Computed values

We ran optB88-vdW//r²SCAN+rVV10 on the reaction [CO2]H* + RuO4 → [CO2]ORuO2(OH)* at a full inhibitor layer of HCOOH (bound by HCOOH + NH2* → CHO2* + NH3; 4.3 per nm²), less one molecule per cell, on NH2/NH-terminated amorphous Si3N4 (4.3 NH2/nm², 4.3 NH/nm²) (simulation cell cross-section 1.16 nm²) (remark: not checked against measurements; its edge-sharing tetrahedra may be unusually reactive; one patch of a glass that a learned potential made; the slab has a lower form) and found that its apparent activation energy relative to the separated reactants is 0.07 eV, its ΔE‡ (from the adsorbed state) is 0.77 eV and its ΔE, separated reactants → adsorbed products is -1.80 eV.
We ran rev-vdW-DF2//r²SCAN+rVV10 on the reaction Hf(OiPr)4 → Hf(OiPr)3* + OiPr* (Hf(OiPr)4 = tetraisopropoxohafnium) at a full inhibitor layer of acetylacetone (enol) (bound by Hacac → C5H7O2* + ½ H2; 2.7 per nm²) on W(110) (clean surface) (simulation cell cross-section 1.48 nm²) (remark: not checked against measurements; an unconfirmed saddle) and found that its apparent activation energy relative to the separated reactants is 2.34 eV, its ΔE‡ (from the adsorbed state) is 3.09 eV and its increase in TS energy caused by the inhibitor, relative to the uninhibited surface, each at its best site is 5.24 eV.
When the reaction C2H3O2* + NH3 → AcOH + NH2* at a full inhibitor layer of acetic acid (bound by AcOH → C2H3O2* + ½ H2; 7.6 per nm²) on Ru(0001) (clean surface) (simulation cell cross-section 1.57 nm²) is calculated with RPBE//r²SCAN+rVV10 (remark: r2SCAN+rVV10 missed its lab check on layers' densities and losses), the apparent activation energy relative to the separated reactants is 2.16 eV, the ΔE, separated reactants → adsorbed products is 2.00 eV, the E(separated products) − E(separated reactants) is 0.29 eV and the desorption energy of the gaseous by-product is -1.71 eV.
When the reaction O-H* + Ru(EtCp)2 → O-Ru(EtCp)* + EtCpH (Ru(EtCp)2 = bis(ethylcyclopentadienyl)ruthenium) at a full inhibitor layer of bis(dimethylamino)dimethylsilane (bound by SiMe2(NMe2)2 + 2 H* → SiC4H13N* + C2H7N; 2.0 per nm²), less one molecule per cell, on amorphous WO3 with 4.1 OH per nm² (a model of tungsten's native oxide) (1.46 nm² cell) is calculated with HSE06-D3(BJ)//r²SCAN+rVV10 (remark: not checked against measurements; from a constrained structure, not a true saddle; one patch of a glass that a learned potential made), the apparent activation energy relative to the separated reactants is 0.89 eV, the ΔE‡ (from the adsorbed state) is 2.08 eV and the increase in TS energy caused by the inhibitor, relative to the uninhibited surface, each at its best site is 1.02 eV.
We ran PBE0-D3(BJ) on r²SCAN+rVV10 geometries on the reaction Si-O + NH3 → Si-NH2 + H-O of one molecule with one Si-O bond in SiO2 glass (one 1.65 Å bond screened for low saddle-point and product energies, nearest neighbours 4 O for the attacked Si and 2 Si for the leaving O, whose bond angle is 157°) (remark: barely checked against measurements; a learned potential made the glass; probably about 0.2 eV too low, to judge by coupled cluster on molecules) and found that its saddle-point energy (isolated molecule + pristine glass taken as zero) is 0.24 eV and its E_act with respect to the molecule's most favorable state next to the bond is 0.54 eV.
When the reaction [C2H3O2]* + MoF6 → F* + [C2H3O2]MoF5* at a full inhibitor layer of acetic acid (bound by AcOH + OH* → C2H3O2* + H2O; 5.4 per nm²) on amorphous Al2O3 surface with an OH density of 7.2 nm⁻² (simulation cell cross-section 1.11 nm²) is calculated with rev-vdW-DF2//r²SCAN+rVV10 (remark: not checked against measurements; from a constrained structure, not a true saddle; one patch of a glass that a learned potential made; the constraint may raise the top; the reference layer relaxed to a lower form; the slab has a lower form), the apparent activation energy relative to the separated reactants is 2.04 eV and the ΔE‡ (from the adsorbed state) is 2.30 eV.
When the reaction O-[C4H12NSi]* + MoO2Cl2 → O-MoO2Cl* + [C4H12NSi]Cl at a full inhibitor layer of bis(dimethylamino)dimethylsilane (bound by SiMe2(NMe2)2 + H* → SiC4H12N* + C2H7N; 3.1 per nm²), less one molecule per cell, on amorphous Ta2O5 surface with an OH density of 4.7 nm⁻² (simulation cell cross-section 1.27 nm²) is calculated with r²SCAN+rVV10 (remark: not checked against measurements; one patch of a glass that a learned potential made; the slab has a lower form), the apparent activation energy relative to the separated reactants is 0.88 eV, the ΔE‡ (from the adsorbed state) is 1.35 eV, the ΔE, separated reactants → adsorbed products is -0.19 eV and the E(separated products) − E(separated reactants) is -0.17 eV.
When the reaction C3H10NSi* + H2 → C3H11NSi + H* at a full inhibitor layer of hexamethyldisilazane (bound by SiMe3(NHSiMe3) → SiC3H10N* + SiC3H9*; 1.3 per nm²) on Mo(110) (clean surface) (simulation cell cross-section 1.54 nm²) is calculated with optB88-vdW//r²SCAN+rVV10 (remark: r2SCAN+rVV10 missed its lab check on layers' densities and losses; a barrierless path may exist; a higher saddle may lie on the way), the apparent activation energy relative to the separated reactants is 0.41 eV and the largest Ea from a path minimum is 1.83 eV.
We ran optB88-vdW//r²SCAN+rVV10 on the reaction Hf(NMe2)4 → HfC8H24N4(H)* (in which the surface's O-H bond parts, with what it took from the surface in brackets; Hf(NMe2)4 = tetrakis(dimethylamido)hafnium) at a full inhibitor layer of ethanol (bound by EtOH + OH* → C2H5O* + H2O; 5.9 per nm²), less one molecule per cell, on amorphous HfO2 with 6.7 OH per nm² (1.19 nm² cell) (remark: not checked against measurements; one patch of a glass that a learned potential made) and found that its apparent activation energy relative to the separated reactants is -0.40 eV, its ΔE‡ (from the adsorbed state) is 0.70 eV and its increase in TS energy caused by the inhibitor, relative to the uninhibited surface, each at its best site is 1.88 eV.
When the reaction Si-OH + NH3 → Si-NH2 + H2O of one molecule with one Si-OH bond in amorphous SiO2 with one OH group to six Si (modelled as Si36O75H6) (at one 1.61 Å bond picked for a low transition state, with the attacked Si bonded to 4 O, and the leaving O to 1 H and 1 Si at an angle of 131° to the bond) is calculated with r²SCAN+rVV10 (remark: barely checked against measurements; the glass is a bond-switching model; other bonds change too; probably about 0.2 eV too low, to judge by coupled cluster on molecules; the highest of 2 saddles), the saddle-point energy (isolated molecule + pristine glass taken as zero) is 0.81 eV and the E_act with respect to the molecule's most favorable state next to the bond is 1.17 eV.
We ran optB88-vdW//r²SCAN+rVV10 on the reaction Ru(EtCp)2 → Ru(EtCp)* + EtCp* (Ru(EtCp)2 = bis(ethylcyclopentadienyl)ruthenium) at a full inhibitor layer of hexanethiol (bound by HexSH → C6H13S* + ½ H2; 6.1 per nm²), less one molecule per cell, on bare Cu(111) (1.48 nm² cell) (remark: not checked against measurements; from a constrained structure, not a true saddle; the inhibitors move aside, over an unknown barrier) and found that its apparent activation energy relative to the separated reactants is 5.57 eV, its ΔE‡ (from the adsorbed state) is 6.42 eV and its increase in TS energy caused by the inhibitor, relative to the uninhibited surface, each at its best site is 5.80 eV.
We ran PBE0-D3(BJ) on r²SCAN+rVV10 geometries on the reaction Si-O + HCl → Si-Cl + H-O of one molecule with one Si-O bond in P-doped silica glass (PSG, atomic P/Si = 1/8, Si32P4O74 supercell) (a single typical 1.62 Å bond between the attacked Si (bound to 4 O) and the leaving O (bound to 2 Si, bond angle 141°)) (remark: barely checked against measurements; the glass is a bond-switching model; other bonds change too; probably about 0.2 eV too low, to judge by coupled cluster on molecules; the highest of 2 saddles) and found that its saddle-point energy (isolated molecule + pristine glass taken as zero) is 1.64 eV and its E_act with respect to the molecule's most favorable state next to the bond is 1.49 eV.